Calculated properties

Within HSE06 (partly with r2SCAN force constants) + T-matrix and Boltzmann transport, phosphorus on the indium site in InAs (charge +2, no free-carrier scattering, 1e20 defects/cm³, 300 K, relaxation-time approximation) (remark: the same calculation in r2SCAN missed its lab check on dopants that give free carriers; the defect's scattering is probably a little low) is found to have a phonon frequency (below which 50% of the heat is carried) of 0.98 THz and a phonon mean free path (below which 50% of the heat is carried) of 500 nm.

Within PBEsol (partly with r2SCAN force constants) + T-matrix and Boltzmann transport, arsenic on the silicon site in β-Si3N4 (charge -1, As relaxed off the site, like an interstitial beside a vacancy, no free-carrier scattering, 1e20 defects/cm³, 300 K, relaxation-time approximation) (remark: the same calculation in r2SCAN missed its lab check on dopants that give free carriers; the defect's scattering is probably a little low; may not be converged in the phonon mesh; this method makes the pure crystal's conductivity far too high) is found to have a phonon frequency (below which 50% of the heat is carried) of 2.9 THz and a phonon mean free path (below which 50% of the heat is carried) of 270 nm.

Within PBEsol (partly with r2SCAN force constants) + T-matrix and Boltzmann transport, interstitial H in 3C-SiC in F-43m (charge -1, no free-carrier scattering, 1e20 defects/cm³, 300 K, relaxation-time approximation) (remark: the same calculation in r2SCAN missed its lab check on dopants that give free carriers; the defect's scattering is probably a little low; may not be converged in the phonon mesh) is found to have a phonon frequency (below which 50% of the heat is carried) of 4.0 THz and a phonon mean free path (below which 50% of the heat is carried) of 830 nm.

Within r2SCAN + T-matrix and Boltzmann transport, carbon on the boron site in zincblende BN (charge +1, no free-carrier scattering, 1e20 defects/cm³, 300 K, relaxation-time approximation) (remark: this method missed its lab check on dopants that give free carriers; the defect's scattering is probably a little low) is found to have a phonon frequency (below which 50% of the heat is carried) of 10 THz and a phonon mean free path (below which 50% of the heat is carried) of 290 nm.

Within r2SCAN + T-matrix and Boltzmann transport, interstitial Au in diamond cubic Si in Fd-3m (charge +1, no free-carrier scattering, 1e20 defects/cm³, 300 K, relaxation-time approximation) (remark: this method missed its lab check on dopants that give free carriers; rough, as an atom is too loosely held to be harmonic) is found to have a phonon frequency (below which 50% of the heat is carried) of 3.7 THz and a phonon mean free path (below which 50% of the heat is carried) of 61 nm.

B on Ge's site in zinc-blende GeSi in F-43m (ordered model, charge -1, no free-carrier scattering, 1e20 defects/cm³, 300 K, relaxation-time approximation) was studied in HSE06 (partly with r2SCAN force constants) + T-matrix and Boltzmann transport (remark: the same calculation in r2SCAN missed its lab check on dopants that give free carriers; the real, disordered material conducts heat much less well), where its phonon frequency (below which 50% of the heat is carried) equals 1.7 THz and its phonon mean free path (below which 50% of the heat is carried) equals 910 nm.

The nickel interstitial in C in Fd-3m, cubic (neutral, 1e20 defects/cm³, 300 K, relaxation-time approximation) was studied in PBEsol (partly with r2SCAN force constants) + T-matrix and Boltzmann transport (remark: the same calculation in r2SCAN missed its lab check; from a small supercell, whose images affect the defect strongly), where its phonon frequency (below which 50% of the heat is carried) equals 11 THz and its phonon mean free path (below which 50% of the heat is carried) equals 120 nm.

Within r2SCAN + T-matrix and Boltzmann transport, tantalum on the gallium site in alpha-Ga2O3 (charge +2, no free-carrier scattering, 1e20 defects/cm³, 300 K, relaxation-time approximation) (remark: this method missed its lab check on dopants that give free carriers; the defect's scattering is probably a little low) is found to have a phonon frequency (below which 50% of the heat is carried) of 2.3 THz and a phonon mean free path (below which 50% of the heat is carried) of 60 nm.